DFT results

Task: estimate the r²SCAN result for an O atom (bonded to 1 In and 3 Zn; 3.19 Å from the defect) at an O vacancy holding one H (charge -1; as H on metal; the missing O was bonded to 2 In and 1 Ga; nearest metals Ga at 1.9 Å, In at 2.0 Å, In at 2.2 Å, Zn at 3.3 Å and Zn at 3.4 Å) in low-density non-crystalline InGaZnO<sub>4</sub> (mass density 4.75 g/cm³) (remark: not checked against measurements; a learned potential made the glass; the structure isn't a minimum in HSE06; metals trap two of the electrons, and in HSE06 such forms are almost never as stable as charge +1; without the cell's charged background, about 0.2 eV higher per unit of positive charge; with the core hole its sign may differ).
Answer: initial-state ΔBE(O 1s) vs. the O mean in the defect-free film -0.29 eV and initial-state oxygen 1s core-electron binding energy minus that of the same atom without the defect -0.11 eV

Task: estimate the HSE06+D3(BJ)//r²SCAN+rVV10 result for the m-HfO<sub>2</sub>(-111)-supported Cu_6 cluster (bare support) (unreacted with the surface) (remark: the same calculation in r2SCAN+rVV10 missed its lab check).
Answer: energy of the heaped or upright form less the flat-lying form 0.36 eV

Task: estimate the transition-state theory on ωB97M-V//r²SCAN+rVV10 result for MoO2Cl2 adsorbed on a full inhibitor layer of methanesulfonic acid (bound by MeSO3H + OH* → CH3SO3* + H2O; 3.4 per nm²), less one molecule per cell, on a-SiO<sub>2</sub> slab with 4.1 surface OH per nm² (1.45 nm² cell, gas at 10 Pa) (remark: not checked against measurements; one patch of a glass that a learned potential made; the slab has a lower form; with estimated vibrations).
Answer: log10 θ<sub>eq</sub> of the intact molecule at 400 °C, neglecting reactions -7.8

Task: estimate the PBEsol result for the band of the Si-Si stretch of SiH3 bonded to Si (mixed with the motion of the slab's own bonds; one mode per cell) at the reacting site after the step SiH4(g) → SiH3* + H* (at an adatom and the nearest rest atom (bare Si and bare Si)) on clean Si(111)-2×2 with adatoms (1.5 nm² cell) (remark: not checked against measurements; the product may have lower forms; rough, from few k-points).
Answer: per-cell infrared absorption intensity summed over x and y in the surface plane 0.0 km/mol